Computed values

Within DFT-r2SCAN, the (010) facet of LaPd3Pt2 [Cmmm] is found to have a surface energy of 1.53 J/m2.

The (311) facet of HfNiBi [F-43m] (no spin) was studied in r2SCAN+rVV10 (remark: perhaps lowered by a distortion), where its surface energy equals 1.17 J/m2.

The (001) facet of Hf3TiV8 [Cm] was studied in DFT-r2SCAN, where its surface energy equals 2.06 J/m2.

The (201) surface of Ba15PbO4F24 [Cm] was studied in DFT-r2SCAN, where its surface energy equals 0.37 J/m2.

The (110) facet of Hf3Be2B4 [C2/m] was studied in DFT-r2SCAN, where its surface energy equals 3.12 J/m2.

The (100) facet of LiMg24Ni7O32 [P4/mmm] was studied in DFT-r2SCAN, where its surface energy equals 1.06 J/m2.

Within r2SCAN+rVV10, the (211) facet of chalcopyrite-ordered Ga2SbAs is found to have a surface energy of 0.82 J/m2.

The (010) facet of KSr2Si4O10F [P-1] was studied in DFT-r2SCAN (remark: perhaps lowered by a distortion), where its surface energy equals 1.32 J/m2.

The (120) facet of wurtzite-derived ZnTiN2 was studied in DFT-r2SCAN, where its surface energy equals 1.75 J/m2.

The (100) facet of CaBi2Ta2O9 [Cmc2_1] was studied in DFT-r2SCAN, where its surface energy equals 0.95 J/m2.

The (20-1) facet of KTlS [P2_1/m] was studied in r2SCAN+rVV10, where its surface energy equals 0.31 J/m2.

Within DFT-r2SCAN, the (40-1) facet of HfVO4 [C2/m] is found to have a surface energy of 1.01 J/m2.

The (21-34) surface of NaInS2 [R-3m] was studied in DFT-r2SCAN, where its surface energy equals 0.49 J/m2.

The (0001) surface of Ta6Ga5 [P63/mmc] was studied in DFT-r2SCAN, where its surface energy equals 2.23 J/m2.

Within r2SCAN+rVV10, the (40-3) facet of Co2PdNb4Te12 [C2/m] (no spin) is found to have a surface energy of 0.29 J/m2.

The (011) facet of AgInS2 [Pna2_1] was studied in DFT-r2SCAN, where its surface energy equals 0.45 J/m2.